According to r2SCAN, the arsenic-carbon pair (As(Si)–C(i)) in 4H-SiC (4H polytype, charge -1, C1 symmetry, local vibrational mode: the highest of 2, mainly a stretch of C-C) has a ¹²C→¹³C isotope shift of the harmonic frequency for the defect's C atom of -30.6 1/cm and a ¹²C→¹³C isotope shift of the harmonic frequency for one C atom 1.45 Å from the defect's C of -18.9 1/cm.

According to rev-vdW-DF2, the reaction Hf(MeCp)2(NH2)* + H* → Hf(MeCp)(NH2)* + MeCpH* on Hf/N-terminated HfN(100) (MeCpH: 1-methylcyclopentadiene) (remark: this method puts whole depositions too far uphill) has a ΔEr (each adsorbed species calculated separately) of 0.13 eV.

According to r²SCAN+rVV10//rev-vdW-DF2, HCN adsorbed on Al-terminated D023-ZrAl3(110) (remark: the same calculation in rev-vdW-DF2 missed its lab check on binding energies) has a G_ads (harmonic), 10 Pa, 200 °C of -0.66 eV, a G_ads (harmonic), 10 Pa, 300 °C of -0.40 eV and a G_ads (harmonic), 10 Pa, 400 °C of -0.14 eV.

According to r2SCAN, layered hexagonal (held flat) AlN with Ca on 16.7% of the cation sites and Ge on 16.7% of the cation sites (stress-free, one quasi-random Al32Ca8Ge8N48 cell) (remark: the same calculation in HSE06 missed its lab check) has a calculated band gap (counting any defect levels) of 1.71 eV.

At the rev-vdW-DF2 level, Si2Cl6 adsorbed on Si-terminated CoSi2(111) precovered with 3.4 (Cp) per nm² (1.49 nm² cell) (remark: the search may have missed a lower arrangement of the layer) shows a net atoms-in-molecules (AIM) charge of the adsorbate of -0.03 e, a change in surface work function after adsorption of 0.00 eV and a maximum harmonic vibrational wavenumber of the adsorbate of 596 1/cm.

At the harmonic transition-state theory on RPBE//rev-vdW-DF2 level, the reaction Ni(iPr-amd)2* → Ni(CH3CH(CH3)NC(CH2)NCH(CH3)CH3)(iPr-amd)* + H* on Ni/Si-terminated NiSi(111) precovered with 3.9 Cl per nm² (1.54 nm² cell, iPr-amd: N,N'-diisopropylacetamidinate) (remark: the surface itself rearranges; the layer rearranges into a higher form than its reference, and a lower one may exist; an adsorbed state may be short-lived; the saddle has no imaginary mode on a rigid slab; the search may have missed a lower arrangement of the layer; may be too fast, as any rise to the separated fragments isn't counted; the reactant is unbound in this method, so this means little) shows a log10 of the rate constant of the forward reaction in s⁻¹ at 200 °C of -4.5, a log10 of the rate constant of the forward reaction in s⁻¹ at 300 °C of -1.6 and a log10 of the rate constant of the forward reaction in s⁻¹ at 400 °C of 0.5.

At the r²SCAN+rVV10 level, tetragonal P4mm BaTiO3 (001) grown on a SrO-terminated SrRuO3(001) bottom electrode and capped with an Ag(001) top electrode, in short circuit (17 cation planes thick, ending in TiO2, cubic perovskite SrRuO3 and fcc Ag strained to fit the film, abrupt single-domain model, polarized away from the top interface, reached by spontaneous reversal from the opposite polarity, planes counted from the interface that the polarization points away from) (remark: not checked against measurements) shows a N(EF) in cation plane 1 of 0.067 per eV per cation, a N(EF) in cation plane 2 of 0.0024 per eV per cation, a N(EF) in cation plane 3 of 0.011 per eV per cation, a N(EF) in cation plane 4 of 0.00012 per eV per cation, a N(EF) in cation plane 5 of 0.0066 per eV per cation and a N(EF) in cation plane 6 of 6.9e-05 per eV per cation.

According to ωB97X-D3(BJ), the gas-phase addition step Mo((CH3)3CN)2(N(CH3)2)2 + N2H4 → Mo((CH3)3CNH)((CH3)3CN)(N(CH3)2)2(NH2NH) has a q_Hirshfeld(Mo) in the product of 0.81 e.

According to LAK on r²SCAN geometries, a Zn atom (bonded to 4 O at 1.90 to 2.15 Å) in amorphous In-Zn oxide (In:Zn = 1:2) (defect-free, quenched sample 5) (remark: such values missed their lab check; a learned potential made the glass) has a ⁶⁷Zn C_Q of 30.2 MHz.

At the HSE06 level, a scandium-on-hafnium substitution (ScHf) in HfSiO4 in I41/amd (charge +1, spin 1, about C1 symmetry, nucleus: Sc with 8 O at 2.05 to 2.77 Å, part of the defect, 2.29 Å from the atom with the most spin) (remark: not checked against measurements; a lower, rearranged state exists) shows a ⁴⁵Sc quadrupolar coupling constant CQ of -17.5 MHz and a ηQ of 0.48.

According to HSE06 on r²SCAN geometries, CdSe:Br (wurtzite, P6₃mc) with Br replacing 2.78% of the Se atoms (4.9×10²⁰ cm⁻³) (neutral dopants in a periodic supercell, lattice constants fixed at the undoped r2SCAN+rVV10 values, without SOC) (remark: this method missed its lab check) has a band-filling shift of the absorption edge for as many electrons in the rigid bands of the dopant-free host of 1.262 eV, an optical effective mass m*_opt from rigidly filling the undoped host's conduction band with as many electrons of 0.315 m_0 and an unscreened plasma energy of the undoped host in the rigid-band approximation at the same electron concentration of 1.46 eV.

According to r²SCAN molecular dynamics, one impact of a neutral 25 eV Ar atom on rearranged form of amorphous Al2O3 with F (incident along the normal, on a line that passes 1.32 Å from F 0.7 Å above the top and 1.45 Å from Al 0.5 Å below the top, slab at 0 K, depths below the host's highest atom, negative above it) (remark: one trajectory, not a mean; a learned potential made the glass) has a distance between the projectile and the closest atom at time 37 fs of 1.81 Å, a distance between the projectile and the closest atom at time 42.1 fs of 1.95 Å, a distance between the projectile and the closest atom at time 72.7 fs of 2.27 Å, a distance between the projectile and the closest atom at time 108.1 fs of 2.38 Å, a distance between the projectile and the closest atom at time 122.8 fs of 2.69 Å and a distance between the projectile and the closest atom at time 153.3 fs of 3.63 Å.

According to HSE06 on r²SCAN+rVV10 geometries, an anatase TiO2 supercell of 16 formula units with 1 Ga and 1 Sb substituting for Ti (energetically preferred among sampled configurations, mechanically free) (remark: the same calculation in r2SCAN+rVV10 missed its lab check; these methods wrongly put other TiO2 phases below rutile) has an energy difference ΔE relative to the rutile structure of -51.9 meV per formula unit.

At the r2SCAN level, one impact of a neutral 25 eV Ar atom on Si(111), with one H on each top Si atom, after 7.8 exchanges per nm² of H for Br (incident along the normal, aimed at a point 0.1 Å from the highest Si atom, on a line that passes 0.10 Å from Br 2.2 Å above the top and 0.10 Å from Si at the top, slab at 0 K) (remark: not checked against measurements; one trajectory, not a mean) shows a post-impact energy of the relaxed slab and all species leaving it, kinetic energy excluded, with respect to the original slab and the isolated projectile of 7.11 eV.

According to ωB97M-V/SMD//B3LYP-D4, W-O bond breaking by OH⁻(aq) in WO3 modeled as a WO2(OH)-OWO2OH cluster (reactants plus 6 explicit H2O, etchant conc. 1 M, hydrolysis route) (remark: this method missed its lab check; the metal has fewer neighbors than in many solids, so may react far more easily than its film; the metal may hold too few waters; ωB97M-V's barriers on metals are below measured ones; forms with a further bridge, which can be much lower, were left out) has a gas-phase electronic contribution to the activation free energy at 25 °C of 64.5 kJ mol⁻¹, a solvation contribution to the Gibbs free energy of activation (implicit solvent, 25 °C) of -24.0 kJ mol⁻¹, a ZPE contribution to ΔG‡ at 25 °C of -4.2 kJ mol⁻¹, a thermal enthalpy correction to ΔG‡ (excluding ZPE) at 25 °C of -0.8 kJ mol⁻¹ and an entropy term (-TΔS) of the free energy barrier at 25 °C of 1.2 kJ mol⁻¹.

At the HISS level, interstitial hydrogen in amorphous indium titanium oxide (In:Ti = 5:1) (site average) (remark: a learned potential made the glass; leaves out levels buried in the valence band, so may be too shallow) shows an occupied KS level of H measured from the conduction-band minimum, q = -1 of -3.06 eV.